Simulation summary

With r²SCAN+rVV10, we obtain for MgInAs (space group R-3m) a principal EFG component Vzz at the Mg site of 0.56 ×10²¹ V/m², a magnesium electric field gradient (EFG) asymmetry parameter of 0.00, a magnitude of the Mg quadrupole coupling constant of 2.67 MHz, a highest nuclear quadrupole resonance frequency of magnesium of 0.802 MHz, a principal EFG component Vzz at the In site of -3.09 ×10²¹ V/m² and an indium electric field gradient (EFG) asymmetry parameter of 0.00.
With DFT (r2SCAN), we obtain for TlPO3 (space group P-421c) a principal EFG component Vzz at the P site of -7.97 ×10²¹ V/m² and a phosphorus electric field gradient (EFG) asymmetry parameter of 0.64.
With DFT (r2SCAN), we obtain for Zn4Au3AgLa2 (space group P-4m2) an avg. Bader charge (La) of 1.65 e, an avg. Bader charge (Ag) of -0.39 e, an avg. Bader charge (Au) of -1.18 e and an avg. Bader charge (Zn) of 0.16 e.
With r²SCAN+rVV10, we obtain for CsAuAl2Br8 (space group R-3) an electron DOS effective mass of 0.54 m0, an effective density of states at the conduction band edge at 300 K of 9.9e+18 cm⁻³, a CB1–CB2 separation of 2.04 eV, a hole eff. mass of 4.6 m0, a density-of-states mass md* for holes of 8.0 m0 and an effective density of states in the valence band at 300 K of 5.6e+20 cm⁻³.
With DFT (r2SCAN), we obtain for SnRhCa (space group P4/nmm) a modulus of rigidity of 32.4 GPa, an E-modulus of 83.2 GPa, a Poisson's ratio σ of 0.29, a crystal density of 6.24 g/cm³, a bulk modulus of elasticity of 64.4 GPa and a universal anisotropy factor AU of 0.54.
With r²SCAN+U, we obtain for YCrO3 (space group Pnma) a hole effective mass along a of 3.4 m0, a hole effective mass along c of 4.0 m0 and a hole effective mass along b of 4.3 m0.
With hybrid DFT (HSE06), we obtain for RbLuN4H8 (space group C2/c) a theoretical VBM–CBM gap of 4.0 eV.
Calculations on YGaAl4 (space group Immm) with DFT (r2SCAN) yield a NN Al–Al separation of 2.66 Å and a NN Y–Ga separation of 2.99 Å.
Calculations on Dy2PrK3Te6 (space group C2/m) with r²SCAN+rVV10 yield an atomic volume of 36 A^3/atom.
With DFT (r2SCAN), we obtain for SrCuIn (space group C2/m) a Sr 4d projected DOS at the Fermi level (states/eV per Sr atom) of 0.44, a Cu 3d projected DOS at the Fermi level (states/eV per Cu atom) of 0.090, an In 5s projected DOS at the Fermi level (states/eV per In atom) of 0.059 and an In 5p projected DOS at the Fermi level (states/eV per In atom) of 0.69.
With r²SCAN+rVV10, we obtain for PaLi2I6 (space group P-31c) a net spin moment of 0.0 μB per atom.
Calculations on Y2Co3Al (space group P63/mmc) with DFT (r2SCAN) yield a wavelength of the reflectance dip of 480 nm and a reflectivity at the dip wavelength of 53 %.
Calculations on CuAlI2Cl2 (space group C2) with r²SCAN + spin-orbit coupling yield a spin-splitting energy ΔE (VB) of 4 meV, a valence-band linear Rashba/Dresselhaus spin-splitting coefficient of 0.10 eV Å, a spin splitting of the conduction band of 0.00 meV and a conduction band spin splitting parameter αc of 0.09 eV Å.
Calculations on Ag5S2F (space group Cm) with DFT (r2SCAN) yield a modulus of rigidity of 13.8 GPa, an E-modulus of 38.8 GPa, a Poisson's ratio σ of 0.40, a crystal density of 7.25 g/cm³, a bulk modulus of elasticity of 63.2 GPa and a universal anisotropy factor AU of 2.4.
Calculations on V2BaSiO8 (space group C2/m) with r²SCAN shifted to the HSE06 gap yield a photon energy at which the direct absorption coefficient reaches 1 μm⁻¹ of 4.80 eV, a theoretical excess of the optical onset over the energy gap of 0.21 eV, a photon energy at which the direct absorption coefficient reaches 10 μm⁻¹ of 4.94 eV, a 589 nm absorption coefficient due to k-conserving transitions of 0.00 per μm and a maximum theoretical PV efficiency for a 0.5-micrometer-thick absorber (direct absorption only) of 0.0 %.
Calculations on Tl3HoI6 (space group C2) with r²SCAN+rVV10 (remark: 4f levels left out) yield a convex hull distance ΔE_hull of 31 meV/atom, a crystal density of 5.81 g/cm³ and a spin-orbit-corrected formation energy per atom of -0.997 eV per atom.
With DFT (r2SCAN), we obtain for TaTi2Ge (space group P4/mmm) a magnitude of the Ta quadrupole coupling constant of 1746 MHz, a highest nuclear quadrupole resonance frequency of tantalum of 374 MHz, a principal EFG component Vzz at the Ge site of -1.96 ×10²¹ V/m², a germanium electric field gradient (EFG) asymmetry parameter of 0.00, a magnitude of the Ge quadrupole coupling constant of 9.28 MHz and a highest nuclear quadrupole resonance frequency of germanium of 1.55 MHz.
Calculations on BaRuSi (space group Cmcm) with r²SCAN+rVV10 yield a μ_Ba of 0.03 Bohr magnetons and a μ_Ru of -0.03 Bohr magnetons.
Calculations on ZnAg5 (space group Cm) with DFT (r2SCAN) yield an Ag 4d orbital occupancy per atom of 9.9, a barycentre of the filled part of the Ag 4d band referenced to the Fermi energy of -4.89 eV, a Zn 3d orbital occupancy per atom of 10 and a barycentre of the filled part of the Zn 3d band referenced to the Fermi energy of -7.67 eV.
With DFT (r2SCAN), we obtain for AuCu6Si (space group Amm2) a NN Cu–Si separation of 2.45 Å, a NN Cu–Cu separation of 2.51 Å and a NN Cu–Au separation of 2.59 Å.
With DFT (r2SCAN), we obtain for Ca3In12Ga (space group P4/mmm) a Ca 3d projected DOS at the Fermi level (states/eV per Ca atom) of 0.36, an In 5s projected DOS at the Fermi level (states/eV per In atom) of 0.085, an In 5p projected DOS at the Fermi level (states/eV per In atom) of 0.28, a Ga 4s projected DOS at the Fermi level (states/eV per Ga atom) of 0.15 and a Ga 4p projected DOS at the Fermi level (states/eV per Ga atom) of 0.21.
Calculations on V2PbO6 (space group Pnma) with DFT (r2SCAN) yield an electron DOS effective mass of 12 m0, an effective density of states at the conduction band edge at 300 K of 9.9e+20 cm⁻³, a CB1–CB2 separation of 0.00 eV, a hole eff. mass of 2.1 m0, a density-of-states mass md* for holes of 3.1 m0 and an effective density of states in the valence band at 300 K of 1.4e+20 cm⁻³.
Calculations on SnAg5Sc6 (space group Immm) with DFT (r2SCAN) yield a Sc 3d orbital occupancy per atom of 1.8, a barycentre of the filled part of the Sc 3d band referenced to the Fermi energy of -1.82 eV, an Ag 4d orbital occupancy per atom of 9.7, a barycentre of the filled part of the Ag 4d band referenced to the Fermi energy of -5.34 eV, a Sn 5s orbital occupancy per atom of 1.5 and a barycentre of the filled part of the Sn 5s band referenced to the Fermi energy of -7.98 eV.
With DFT (r2SCAN), we obtain for Sn3AgBa4O12 (space group Im-3m) an atomic volume of 14 A^3/atom.